compound  system  theory  remark  quadrupole coupling C_Q of ⁷¹Ga [MHz]  field-gradient asymmetry η
low-density non-crystalline InGaZnO4 (mass density 5.24 g/cm³)  Ga atom (bonded to 4 O; 3.94 Å from the defect) at interstitial H (charge -1; as a hydroxyl; nearest metals Zn at 2.4 Å, Zn at 2.4 Å, Ga at 2.7 Å, In at 3.0 Å and Zn at 3.4 Å)  r2SCAN meta-GGA  such values missed their lab check; a learned potential made the glass; metals trap two of the electrons, and in HSE06 such forms are almost never as stable as charge +1; includes a lasting rearrangement of the glass; the sign means little, as η is near 1  -19.4  0.92